1. 4H-SiC (P6_3mc, #186), Mg incorporated on the Si sublattice complexed with vanadium incorporated on the Si sublattice, 4H polytype, charge 0, spin 1/2, on the hexagonal site of Si and the quasi-cubic site of Si, about C1 symmetry, nucleus: V with 4 C at 1.82 to 1.94 Å, part of the defect, 4.98 Å from the atom with the most spin: HSE06 (remark: transition-metal guests' couplings missed their lab check) ⁵¹V HFC tensor eigenvalue with the smallest absolute value 0.65 MHz, intermediate-magnitude principal value of the ⁵¹V hyperfine tensor 1.99 MHz, ⁵¹V HFC tensor eigenvalue with the largest absolute value 3.31 MHz, core-electron contribution to the ⁵¹V Fermi contact coupling -0.31 MHz